DFT results

We ran HSE06 on ZnMg2Te3 (space group Cc) and found that its calculated bandgap energy is 2.87 eV.
We ran r2SCAN with the coupling to phonons on B2 ruthenium monoaluminide (space group Pm-3m) (spin-orbit: if heavy) and found that its Sommerfeld coefficient γ (r2SCAN, SOC-corrected where applicable) is 5.04 mJ/(mol K²).
We ran r2SCAN on B2 MgSc (space group Pm-3m) and found that its calculated bandgap energy is 0.00 eV.
We ran r2SCAN on SnIn3RhBa(012) (space group Pmma) and found that its surface energy γ is 0.61 J/m2.
When pyrite-type MgSe2 (space group Pa-3) (temperature: 600, bands: hse06, carriers: holes, doping: 19) is calculated with strained cells' stresses (r2SCAN+rVV10), the longitudinal elastic modulus (AMSET input) is 104 GPa.
When ScGaB2O6 (space group R-3) is calculated with Slack's formula on r2SCAN's elastic constants, the lattice thermal conductivity at 300 K from the Slack model is 18.1 W/m·K.
When Sn4Ag4Nd3 (space group Immm) is calculated with r2SCAN, the modulus of elasticity in shear is 43 GPa and the modulus of elasticity is 109 GPa.
When InSiS3 (space group R-3) (temperature: 300) is calculated with Boltzmann equation in PET-MAD, on a structure that the potential relaxed and DFT didn't, the direction-averaged lattice thermal conductivity at 300 K from the phonon BTE with a machine-learning interatomic potential is 4.33 W/m·K, the directionally averaged lattice thermal conductivity κL of the isotopically pure crystal at 300 K from the phonon BTE with an ML potential is 4.36 W/m·K, the average phonon linewidth as a percentage of frequency at 300 K from a BTE calculation with a machine learning potential (MLP) is 1.94 %, the coherence fraction κC/κL at 300 K (MLIP, BTE) is 3.55 %, the MLIP-BTE ratio of four-phonon to total scattering for heat-conducting modes at T = 300 K is 5.2 % and the thermal-conductivity-weighted median phonon mean free path at 300 K from the BTE with a machine-learning interatomic potential is 65.9 nm.